{"compound": "monoclinic AlGaCu2O2Se2", "space_group": "C2", "method": "r2SCAN", "mean distance from the O site to its 4 nearest neighbours [Å]": 2.074}
{"compound": "monoclinic Cu4Ca2SeO3", "space_group": "Cm", "method": "r2SCAN", "mean distance from the O site to its 4 nearest neighbours [Å]": 2.191}
{"compound": "monoclinic FePO", "space_group": "P21/c", "method": "r2SCAN", "mean distance from the O site to its 4 nearest neighbours [Å]": 2.003}